crystal; symmetry; system; functional; remark; result
MoFeIrGe; R3m, No. 160; -; PBEsol; -; E_f -0.07 eV atom⁻¹
titanium monosilicide; Cmmm, No. 65; -; GW (G₀W₀@PBEsol); -; "electronic density of states near the Fermi level (within about 0.2 eV) 0.539 states/eV per atom; Fermi-surface average of vF 4.580 10⁵ m/s"
ordered In0.8Ga0.2P0.6As0.4; Imm2, No. 44; -; r2SCAN; -; CBM effective mass 0.05 m_e
Cd2Sn4Se5Te; P3m1; -; PET-OMAD-S (machine-learned potential); -; E_f -0.42 eV atom⁻¹
GaBN2; P3m1, No. 156; -; MACE-MPA-0 (machine-learned potential); without LO-TO splitting; highest optical phonon frequency at Γ 989 cm⁻¹
MgCdRh8Zn4Si2; I4/mmm; -; r2SCAN; -; electronic density of states near the Fermi level (within about 0.4 eV) 0.313 states/eV per atom
Zr2V3Cr; R-3m; -; PBEsol; -; E_f 0.00 eV atom⁻¹
IrCo5Ni; Cmmm, No. 65; -; MACE-MPA-0 (machine-learned potential); -; "modulus of rigidity (Hill average) 111.6 GPa; modulus of elasticity (Hill average) 286.3 GPa; maximum zone-centre phonon frequency ω_max of the modelled cell 221.9 cm⁻¹; energy difference ΔE with respect to the I4mm ordered configuration -31.74 meV/atom; Poisson's ratio (Hill) 0.283; longitudinal sound velocity vl (polycrystalline) 5.727 km s⁻¹"
In4Al2N3Sb3; P3m1; -; r2SCAN+rVV10; -; "a 3.292 Å; unit-cell edge length c 26.26 Å; volumetric mass density 6.203 g/cm³; avg. NN distance rNN 2.318 Å; d_min(In–first shell) 2.090 Å; longest In bond length in the first coordination shell 2.257 Å"
ordered Cs0.5Rb1.5PBr5; Pmm2, No. 25; P = 1 GPa; DD-PBE0+SOC; -; calculated energy gap 4.03 eV
FeCo8; I4/mmm; -2% uniaxial strain along [110]; PBEsol+DMFT; -; "long-time d-shell moment in the paramagnet (maximum over sites) 1.684 Bohr magnetons; largest instantaneous d-shell magnetic moment 2.339 Bohr magnetons; quasiparticle mass enhancement 2.286"
Ga5N2AsSb2; I-4m2, No. 119; -; PBEsol; -; E_f 0.03 eV atom⁻¹